{"formula": "Ru(cymene)(chd) adsorbed on Ru(10-15) precovered with 11.8 H per nm²", "case": "1.69 nm² cell, chd: 1,3-cyclohexadiene, cymene: p-cymene", "xc": "rev-vdW-DF2", "remark": "this method missed its lab check on clean surfaces; an adsorbate's ring lies on the surface, and has nearly left its metal; an adsorbed state may be short-lived; it may split as it lands", "binding energy to the surface (negative if bound) [eV]": -3.52, "change in adsorption energy relative to the clean surface (positive = weaker binding) [eV]": 2.15}